First-principles data

Q: What does r2SCAN give for MnGa$_{2}$Se$_{4}$ [No. 121]?
A: The quadrupole coupling size (Ga) is 1.04 MHz, the highest NQR line (Ga) is 0.518 MHz, the field gradient Vzz (Se) is -23.5 ×10²¹ V/m² and the field gradient's asymmetry (Se) is 0.59.

Task: estimate the r2SCAN result for La$_{2}$Ir$_{4}$AlSn$_{3}$ [No. 115].
Answer: quadrupole coupling size (Al) 2.32 MHz and highest NQR line (Al) 0.696 MHz